DFT results

U2PtC2 (I4/mmm), neutral Pt vacancy, 25-atom cell, from the pure elements by PBEsol → defect formation enthalpy ΔHf 2.66 eV
Ba2MgAl3Ge4 (#115), neutral V_Al center (4-fold site), 30-atom cell, μi = μi(pure element) by PBEsol → defect formation enthalpy ΔHf -0.09 eV
WMoS2Te2 (#164), neutral V_Te center (site 2 of 2), 48-atom cell, μi = μi(pure element) by optB88-vdW (remark: doubtful: it includes the strain energy of another functional's geometry) → defect formation enthalpy ΔHf 1.53 eV
Mg2MnAu9 (#123), neutral Mg_Au center (site 1 of 4), 24-atom cell, μi = μi(pure element) by r2SCAN+rVV10 (remark: doubtful: it includes the strain energy of another functional's geometry) → defect formation enthalpy ΔHf -0.62 eV
MgY3Sc3Se8 (#166), neutral V_Se center (6-fold site), 30-atom cell, μi = μi(pure element) by BEEF-vdW (remark: doubtful: it includes the strain energy of another functional's geometry) → defect formation enthalpy ΔHf 3.69 eV
NbCo4Pt (F-43m), neutral Pt vacancy, 24-atom cell, from the pure elements by PBEsol → defect formation enthalpy ΔHf 3.26 eV
InGa3P2Sb2 (#115), neutral V_P center, 32-atom cell, μi = μi(pure element) by r²SCAN → defect formation enthalpy ΔHf 2.94 eV
WMo5C3 (#8), neutral V_W center, 36-atom cell, μi = μi(pure element) by HSE06 (remark: doubtful: it includes the strain energy of another functional's geometry) → defect formation enthalpy ΔHf 2.42 eV